DFT results

Crystal	Space group	Functional	Result
Ac2AgIrO8	P-1	DFT-r2SCAN	Ag-site V_zz -5.61 ×10²¹ V/m²; asymmetry parameter of the electric field gradient at Ag 0.18; Ir-site V_zz 16.1 ×10²¹ V/m²; asymmetry parameter of the electric field gradient at Ir 0.59
BaYPt2Ga2	P-3m1	DFT-r2SCAN	Pt-site V_zz 29.9 ×10²¹ V/m²; asymmetry parameter of the electric field gradient at Pt 0.00
VRhPt	C2/m	DFT-r2SCAN	Pt-site V_zz 5.56 ×10²¹ V/m²; asymmetry parameter of the electric field gradient at Pt 0.55
Sc3Ru2Ir	P4/mmm	DFT-r2SCAN	Ir-site V_zz -3.15 ×10²¹ V/m²; asymmetry parameter of the electric field gradient at Ir 0.00
SrMg4Au	Pmma	DFT-r2SCAN	Au-site V_zz 4.92 ×10²¹ V/m²; asymmetry parameter of the electric field gradient at Au 0.94
Pt2AlSn4	R-3m	DFT-r2SCAN	Pt-site V_zz -0.66 ×10²¹ V/m²; asymmetry parameter of the electric field gradient at Pt 0.00
Pd3AuTe6	R3	r2SCAN+rVV10	Au-site V_zz 3.95 ×10²¹ V/m²; asymmetry parameter of the electric field gradient at Au 0.00; Au quadrupolar coupling constant C_Q (absolute value) 52.2 MHz; highest Au NQR frequency 26.1 MHz
RbHgPdBr5	C2/c	r2SCAN+rVV10	Hg-site V_zz -23.1 ×10²¹ V/m²; asymmetry parameter of the electric field gradient at Hg 0.74